Simulation summary

When (CH3)2NNH2 adsorbed on (CH3)3CN-precovered Mo(110) with 2.9 (CH3)3CN per nm² (slab cell with a surface area of 1.75 nm²) is calculated with RPBE//rev-vdW-DF2 (remark: the same calculation in rev-vdW-DF2 missed its lab check on clean surfaces; the clean surface's cell may differ in width), the change in adsorption energy from the clean surface (positive if weaker) is 1.66 eV.
When the reaction Ga(CH3)3(g) → Ga(CH3)2* + CH3* (dissociative adsorption; Ga(CH3)2 goes to the As atom and CH3 to the Ga atom) at two bonded surface atoms (bare Ga and bare As) on clean GaAs(111)A-2×2 (1.66 nm² cell) is calculated with rev-vdW-DF2//r2SCAN+rVV10 (remark: r2SCAN+rVV10 missed its lab check on barriers), the activation barrier (from the adsorbed state) is 0.18 eV, the transition-state energy (relative to the separated reactants) is -0.35 eV, the reverse barrier is 0.54 eV and the overall barrier (largest rise from any state to a later one) is 0.18 eV.
When C on N's site with added H near the interface of Si3N4 on the polar faces of GaN (6.0 Å into the GaN from interface 2, the N face, (000-1), of GaN against Si3N4) is calculated with DFT-r2SCAN (remark: one site in one model; not checked against measurements), the binding energy (positive if bound) relative to a free H atom (Fermi level at the VBM of GaN) is 3.59 eV, the binding energy (positive if bound) relative to a free H atom (Fermi level at mid-gap of GaN) is 2.41 eV and the binding energy (positive if bound) relative to a free H atom (Fermi level at the CBM of GaN) is 1.23 eV.
When Al on Si's site next to Cl on C's site in 4H-SiC (space group P63mc) (4H polytype, charge +1, spin 1/2, on the hexagonal site of C and the hexagonal site of Si, about Cs symmetry, nucleus: Si with 3 C at 1.83 Å, 1 Cl at 2.48 Å and 3 Si at 2.62 to 2.64 Å, with the most spin) is calculated with r2SCAN on HSE06 geometries, the net spin on the atom (in its Voronoi cell) is 0.309 electrons.
We ran DFT-HSE06 on Be on B's site next to a vacancy of N in BN (space group F-43m) (in its lowest form at each charge) (remark: not checked against measurements) and found that its transition level above the valence band top at a hydrostatic volume change of -1.5% (+2/+1) is 0.903 eV, its transition level above the valence band top at a hydrostatic volume change of +1.5% (+2/+1) is 1.108 eV, its transition level above the valence band top at -2% biaxial strain in the (001) plane in the most favourable orientation (+2/+1) is 0.704 eV, its transition level above the valence band top at +2% biaxial strain in the (001) plane in the most favourable orientation (+2/+1) is 1.051 eV, its transition level above the valence band top at -1% strain under uniaxial stress along [110] in the most favourable orientation (+2/+1) is 0.912 eV and its transition level above the valence band top at +1% strain under uniaxial stress along [110] in the most favourable orientation (+2/+1) is 1.024 eV.
When the band of the C-O stretch of CO bonded to Mo (the 2nd highest in wavenumber of 3 such; one mode per cell) at the reacting site after the step Mo(CO)6 → Mo(CO)5* + CO* on pristine W(110) slab (1.1 nm² per periodic cell) is calculated with rev-vdW-DF2 (remark: such values missed their lab check in r2SCAN+rVV10; the product may have lower forms), the harmonic wavenumber is 2006 cm-1.
We ran RPBE//rev-vdW-DF2 on the reaction HfCpNCl2* → HfCpNCl* + Cl* on Hf/N-terminated HfN(100) (remark: this method puts whole depositions too far uphill) and found that its reaction energy (each species adsorbed separately) is -0.48 eV.
We ran DD-r2SCAN on the Ge–Zr complex (Ge_Al–Zr_Al) in alpha-aluminum oxide (space group R-3c, No. 167) (most stable geometry for each charge state) (remark: not checked against measurements) and found that its lowest principal value of the elastic dipole (positive if it expands the crystal) (charge 0) is 28.9 eV, its middle principal value of the elastic dipole (positive if it expands the crystal) (charge 0) is 37.0 eV and its highest principal value of the elastic dipole (positive if it expands the crystal) (charge 0) is 37.0 eV.
We ran rev-vdW-DF2 on an ordered monolayer of the thiol C8H18S (R-SH → RS* + ½ H2, R = octyl) on bare ZrN(100) surface (molecular coverage 3.82 nm⁻², 2 per periodic cell) (remark: not checked against measurements) and found that its reaction energy per molecule (from the uncoated surface and the gas, negative if favourable) is -2.50 eV, its reaction energy per area (from the uncoated surface and the gas, negative if favourable) is -9.6 eV/nm² and its work function of the uncoated surface is 2.73 eV.
When a Ga atom (bonded to 5 O; to 4 O without the defect; 2.63 Å from the defect) at interstitial H (charge +1; as a hydroxyl; nearest metals Ga at 2.4 Å, Zn at 2.6 Å, Ga at 2.6 Å, Zn at 3.1 Å and Ga at 3.1 Å) in amorphous Ga-Zn oxide (Ga:Zn = 5:1) is calculated with LAK on r2SCAN geometries (remark: such values missed their lab check; a learned potential made the glass; includes a lasting rearrangement of the glass), the quadrupole coupling C_Q of ⁷¹Ga is 12.1 MHz.
When a surface O atom (bonded to 3 Ir, and to Ge of the adsorbate; 0.1 Å above the adsorbate-free surface's top heavy atom) beside intact adsorbed GeCl4 on (111) surface of iridium with 25% of its fcc hollows occupied by oxygen in a 2×2 superstructure (surface concentration Γ = 0.98 nm⁻²) is calculated with r2SCAN on r2SCAN+rVV10 geometries (remark: at best metastable, as a reacted form is lower), the Bader charge of O (ground state) is -1.02 e and the Bader charge of O (with the core hole, counting its charge) is -0.73 e.
When an O atom (bonded to 3 Al at 1.82 to 1.88 Å; 2.8 Å from the defect's centre; 3.3 Å into the amorphous Al2O3 from the electrode's outer plane) at interstitial O (1.3 Å outside the electrode's outer plane) in a stack of sandwich of non-crystalline Al2O3 between tungsten (110) slabs enriched in oxygen by 6.2 atoms per nm² is calculated with DFT-r2SCAN (remark: one small model of the interface; the stack has a lower, rebuilt form), the Bader charge of O (ground state) is -1.71 e and the gain of electrons on the atom with a core hole (in the bands within about 1 eV of the Fermi level) is 0.00.
When the second intermediate in the aqueous cleavage of the Si-O bond of Si(OH)3-OB(OH)3⁻ (a cluster model of borosilicate glass) by two HF (3 further explicit waters, etchant at 1 mol/L, its parts already together, associative path; at this point: adduct) is calculated with ωB97M-V/SMD//B3LYP-D4, the Si-O Wiberg bond order (bond to the leaving group) is 0.38, the intrinsic atomic orbital charge on the central Si is 1.92 e, the intrinsic atomic orbital charge on the leaving O is -0.73 e and the Si-F Wiberg bond order (new bond) is 0.51.
We ran TASK on r2SCAN geometries on Zn2SnO4 (P4122):Cl_O 6.25%, 3.1×10²¹ cm⁻³ (periodic array of neutral dopants, site beside 3 Zn and 1 Sn, at the undoped r2SCAN lattice, no spin-orbit coupling) (remark: the same calculation in HSE06 missed its lab check) and found that its optical effective mass along c (undoped host with as many electrons in rigid bands) is 0.599 m_e and its optical effective mass perpendicular to c (undoped host with as many electrons in rigid bands) is 0.630 m_e.
When a Ga atom (with a share of the trapped electrons; neighbours O at 1.81, 1.91 and 1.95 Å; nearest metal In at 2.57 Å; 3.46 Å from the defect) at interstitial H (charge -1; as a hydroxyl; nearest metals Ga at 2.3 Å, Zn at 2.5 Å, Zn at 2.8 Å, Ga at 2.9 Å and In at 2.9 Å) in non-crystalline In–Ga–Zn oxide with [In]:[Ga]:[Zn] = 2:3:1 is calculated with DFT-r2SCAN (remark: such values missed their lab check; a learned potential made the glass; it may ionize in a larger cell; metals trap two of the electrons, and in HSE06 such forms are almost never as stable as charge +1), the quadrupole coupling C_Q of ⁷¹Ga is -26.2 MHz and the field-gradient asymmetry η is 0.85.
When gaseous CrF5 (name: chromium pentafluoride) is calculated with G0W0@ωB97X-D3(BJ)//ωB97X-D3(BJ) (remark: not checked against measurements), the binding energy of occupied level 7 (counted from the highest, with levels of like energy grouped) is 17.1 eV, the binding energy of occupied level 8 (counted from the highest, with levels of like energy grouped) is 17.7 eV, the binding energy of occupied level 9 (counted from the highest, with levels of like energy grouped) is 18.4 eV, the binding energy of occupied level 10 (counted from the highest, with levels of like energy grouped) is 18.4 eV, the binding energy of occupied level 11 (counted from the highest, with levels of like energy grouped) is 18.7 eV and the binding energy of occupied level 12 (counted from the highest, with levels of like energy grouped) is 18.9 eV.
We ran r2SCAN ΔSCF on the N–H complex (N_O–H_i) in rhombohedral perovskite LAO (charge 0, atom: Al with 5 O at 1.88 to 1.93 Å and 1 N at 1.96 Å, 2.0 Å from the defect) (remark: such values missed their lab check, which had only other elements) and found that its core-level Al 2p binding-energy shift (relative to the perfect crystal) is -0.20 eV, its initial-state part of the Al 2p shift (relative to the perfect crystal) is -0.12 eV and its final-state (screening) part of the Al 2p shift (relative to the perfect crystal) is -0.08 eV.
When W on Ge's site in rutile GeO2 (space group P42/mnm) (charge +2, no free-carrier scattering, 1e20 defects/cm³) is calculated with r2SCAN + T-matrix and Boltzmann transport (remark: this method missed its lab check on dopants that give free carriers; the defect's scattering is probably a little low), the lattice thermal conductivity at 300 K (perpendicular to c) is 29.5 W/(m K) and the lattice thermal conductivity at 300 K (along c) is 48.1 W/(m K).
We ran ωB97M-V/SMD//B3LYP-D4 on the aqueous reaction H2O2 + Sc(OH)2(NHScCl2(H2O))(H2O) → ScCl2(OOH)(H2O) + Sc(OH)2(NH2)(H2O) (undissociated molecules at 1 mol/L in pure water, no explicit solvent) (remark: checked against only a few measurements) and found that its Gibbs energy of reaction at 25 °C is -59.8 kJ/mol and its electronic energy of reaction is -51.6 kJ/mol.
When decomposition of adsorbed Al(CH3CH(CH2)CH3)3 to Al(CH3CH(CH2)CH3)2* + CH3CH(CH2)CH3* on the Al-terminated NiAl(100) slab is calculated with rev-vdW-DF2 (remark: this method missed its lab check), the activation barrier from the adsorbed reactant is 0.03 eV and the energy of the transition state relative to the gas-phase reactant is -1.75 eV.
When an MFM capacitor at V = 0 (film: Pca21 Hf0.5Zr0.5O2 (001), both electrodes: TiN (111) with Ti termination) (8 cation planes thick, ordered alloy, rock-salt TiN strained to fit the film, abrupt single-domain model, polarization counted from cubic fluorite, polarized from bottom to top, with one added H atom between cation planes 1 and 2 from the bottom, one per 79 Å², neutral cell, planes counted from the interface that the polarization points away from) is calculated with r2SCAN+rVV10 (remark: not checked against measurements; the defect may be spread over several sites; the film became distorted at an interface), the density of states at the Fermi level in cation plane 7 is 0.060 per eV per cation and the density of states at the Fermi level in cation plane 8 is 0.33 per eV per cation.
When the second intermediate in the aqueous cleavage of the Si-O bond of Si-OH at a corner of the cage Si4O6, whose other corners bear H (a cluster model of SiO2) by HF2⁻ (3 further explicit waters, etchant at 1 mol/L, associative path; at this point: adduct) is calculated with ωB97M-V/SMD//B3LYP-D4, the Si-O Wiberg bond order (bond to the leaving group) is 0.40 and the intrinsic atomic orbital charge on the leaving O is -0.70 e.
When dissociation of adsorbed SiIOC(CH3)(CHC(CH3)(O)) into adsorbed acetylacetonate (acac) and adsorbed SiI on the Co/Si-terminated (110) surface of CoSi2 (acac: acetylacetonate) is calculated with rev-vdW-DF2 (remark: the saddle has no imaginary mode on a rigid slab; the surface itself rearranges; the barrier may be too low, as DFT didn't follow the whole path), the O-Si distance in the transition state (breaking bond) is 2.52 Å, the net Bader charge on the adsorbate in the transition state is -2.00 e and the zero-point correction to the forward barrier is -0.01 eV.
We ran PBEsol on rescaled r2SCAN geometries on a substrate-free layer, 0.69 nm thick, parallel to the (100) plane of tetragonal niobium arsenide (NbAs) (space group I41md, No. 109) (slab of 4 atomic layers, ordered F adlayer (2.4 atoms/nm²) on the top surface) (remark: not checked against measurements) and found that its adsorption energy per F atom (against ½ F2, negative if bound, without zero-point energy) is -4.94 eV.
We ran binary-encounter-Bethe (BEB) theory on G0W0 levels//ωB97X-D3(BJ) on gaseous GeCl3(hfac) (name: trichloro(hexafluoroacetylacetonato)germane) (remark: not checked against measurements) and found that its electron energy at the peak of the ionization cross section is 92 eV.
When the band of the O-H stretch of OH bonded to Hf (the 2nd highest in wavenumber of 3 such; one mode per cell) at the reacting site before the step Hf-O-H* + SiH(NMe2)3 → Hf-O-SiH(NMe2)2* + HNMe2 (earlier: HfCl4 binds at O-H and loses Cl as HCl, then H2O replaces the grafted group's Cl with OH, releasing HCl (three times)) on (101) surface of α-cristobalite SiO2 with 4.9 Q³ silanols/nm² (1.6 nm² per periodic cell) is calculated with r2SCAN+rVV10 (remark: such values missed their lab check in r2SCAN+rVV10), the harmonic wavenumber is 3852 cm-1, the anharmonic wavenumber (Morse estimate) is 3667 cm-1 and the harmonic wavenumber with D in place of H is 2806 cm-1.
We ran r2SCAN on r2SCAN+rVV10 geometries on the reaction Ga-O + HCl → Ga-Cl + H-O of one molecule with one Ga-O bond in amorphous InGaZnO4 (lowest found in a search over such bonds) (remark: the same calculation in r2SCAN+rVV10 missed its lab check on reaction energies; a learned potential made the glass; the search is unsure in glasses with a metal; includes a lasting rearrangement of the glass) and found that its reaction energy (from the free gas and the empty glass, negative if favourable) is -0.63 eV.
When an O atom (bonded to 1 In and 3 Zn; to 2 In and 2 Zn without the defect; 2.03 Å from the defect) at an O vacancy with one H 3.5 Å away (charge -1; as H on metal; the missing O was bonded to 1 In and 3 Zn; the metals nearest to the vacant site are Zn at 1.5 Å, Zn at 2.0 Å, Zn at 2.1 Å, In at 2.1 Å and In at 3.5 Å) in amorphous In-Zn-O with In:Zn = 1:3 is calculated with HSE06 on r2SCAN geometries (remark: such values missed their lab check; a learned potential made the glass; it may ionize in a larger cell; metals trap two of the electrons, and in HSE06 such forms are almost never as stable as charge +1), the quadrupole coupling C_Q of ¹⁷O is -0.91 MHz.
When Y on Sn's site in rutile SnO2 (space group P42/mnm) (charge 0, spin 1/2, about Cs symmetry) is calculated with DD-PBE0 on HSE06 geometries, the net spin on all the O atoms is 1.02 electrons, the net spin on all the Sn atoms is -0.02 electrons and the net spin on all the Y atoms is -0.01 electrons.
We ran rev-vdW-DF2 on Al(CH3)2Cl adsorbed on Al-terminated Al3Ta(110) precovered with 8.6 CH3 per nm² (1.4 nm² cell) (remark: this method missed its lab check on clean surfaces; the layer has a lower arrangement that the search missed) and found that its adsorption energy (negative if bound) is -0.55 eV.
When substitutional Y on the W site with an adjacent H adatom in freestanding single-layer 2H-WS2 is calculated with DFT-HSE06 (remark: the same atoms are lower as another defect; the spin is unsure; may be a broken-symmetry spin state; such sites, shapes and spins missed their lab check), the net spin moment (charge 0) is 0.0 μB.
We ran DFT-r2SCAN on the Sc–Sc complex (Sc_Hf–Sc_Hf) in ordered Hf0.5Zr0.5O2 (space group Pc, No. 7) (ordered alloy, lowest-energy configuration for each charge state) (remark: not checked against measurements) and found that its lowest principal value of the elastic dipole (positive if it expands the crystal) (charge 0) is -1.8 eV, its middle principal value of the elastic dipole (positive if it expands the crystal) (charge 0) is 7.1 eV and its highest principal value of the elastic dipole (positive if it expands the crystal) (charge 0) is 10.5 eV.